Ba$_{2}$AgO$_{6}$I [R$\bar{3}$], neutral vacant Ag site (Va$_\text{Ag}$), 40-atom cell, from the pure elements
functional: SevenNet-0 (machine-learned potential)
formation energy: 0.09 eV

ZrNbO$_{4}$ [C2/m], neutral Zr on the Nb site (Zr$_\text{Nb}$), 36-atom cell
functional: HSE06
calculated widest gap near the Fermi level: 3.046 eV
calculated gap between filled and empty levels: 0.000 eV

Cs$_{3}$RbCd$_{2}$Pb$_{2}$ [Pm], Sn atom occupying a Pb lattice site (Sn$_\text{Pb}$) (site 2 of 2), 1 in 8
functional: HSE06
lattice constant a: 7.390 Å
lattice constant b: 7.064 Å
lattice constant c: 7.644 Å
mean distance from the doped site to its 2 nearest neighbours: 2.797 Å
change in volume per atom: -0.344 %

Sn2InSbTe5 [P21], sheet, 2 layers
functional: rVV10
remark: doubtful: differences from other cells or methods may come from unequal k-meshes, smearings or other settings
mean electron effective mass: 0.21 m_e

Ba4HfO6 [R-3c], Sr substituting for Ba (6-fold site), 1 in 16
functional: HSE06
remark: doubtful: it includes the strain energy of another functional's geometry
substitution energy: -0.64 eV

Cu$_{3}$PS$_{4}$ [Pmn2$_{1}$], Se atom occupying a S lattice site (Se$_\text{S}$) (site 1 of 3), 1 in 16
functional: r2SCAN
lattice constant a: 7.238 Å
lattice constant b: 6.325 Å
lattice constant c: 6.057 Å
mean distance from the doped site to its 4 nearest neighbours: 2.355 Å
change in volume per atom: 1.123 %

Ag$_{7}$Cu [P4/mmm], neutral B at an interstitial site (B$_\text{i}$), 32-atom cell
functional: SG4
density of states within about 0.4 eV of the Fermi level: 0.281 states/eV per atom

Ga$_{3}$AlP$_{3}$Sb [R3m], (11$\bar{2}$0) face, 6.0 Å film
functional: mBEEF
electron affinity: 4.95 eV

LaAu$_{4}$ [I4/mmm]
functional: PBEsol
lattice constant a: 6.584 Å
lattice constant c: 4.833 Å
density: 14.69 g/cm³
mean distance to the nearest neighbour: 2.743 Å
mean distance from Au to its 9 nearest neighbours: 2.964 Å

MgHgZn2Se4 [Cm]
functional: r2SCANh+SOC
calculated band gap: 1.70 eV

Mo$_{2}$OsTe$_{4}$ [P$\bar{1}$]
functional: HSE06
volume: 25.6 Å³/atom

Zr$_{2}$Ni$_{4}$ZnAl [P$\bar{3}$m1], (10$\bar{1}$0) face, 10.5 Å film
functional: HSE06
calculated band gap: 0.00 eV

SrCd2Ge2 [I4/mmm], (100) surface, 8.9 Å film
functional: LDA
density of states within about 0.2 eV of the Fermi level: 0.470 states/eV per atom

TaSn2S4Se2, sheet
functional: WC
density of states within about 0.4 eV of the Fermi level: 0.269 states/eV per atom

SrRuNiO$_{6}$ [P312]
functional: PBEsol
remark: without LO-TO splitting
highest zone-center phonon frequency: 688 cm-1

Y2PtZn3 [Pmm2], In substituting for Zn (next to 2 Pt and 1 Zn), 1 in 24
functional: vdW-DF3-opt1
density of states within about 0.4 eV of the Fermi level: 0.646 states/eV per atom

RbBaHgBi [F$\bar{4}$3m], neutral Hg on the Ba site (Hg$_\text{Ba}$), 32-atom cell, from the pure elements
functional: SOGGA11
formation energy: 2.67 eV

Ta$_{2}$W$_{2}$C$_{3}$Si [C2/m], (010) face, 4.6 Å film
functional: TM
density of states within about 0.2 eV of the Fermi level: 0.532 states/eV per atom

Ga6P2AsSb3 [P1], neutral Ga vacancy (site 3 of 6), 24-atom cell, from the pure elements
functional: PBEsol
remark: doubtful
formation energy: 2.28 eV

Al$_{2}$In$_{3}$NAs$_{3}$Sb [Cm]
functional: SCAN+rVV10
calculated band gap: 0.00 eV

ScBN$_{2}$ [P3m1], (11$\bar{2}$0) face, 9.1 Å film
functional: PBEsol
calculated band gap: 1.12 eV

Mo3InS3 [P63/m]
functional: r2SCAN
formation energy: -0.62 eV/atom

TiMoSe$_{4}$ [C2/m], two-dimensional structure, 1 layer
functional: HSE03
density of states within about 0.2 eV of the Fermi level: 0.344 states/eV per atom

Ag$_{2}$In, thin film exposing the (001) face, about 12 Å thick ({0001} on the underlying hexagonal axes), with Sn for the outermost In
functional: HSE06
density of states within about 0.2 eV of the Fermi level: 0.291 states/eV per atom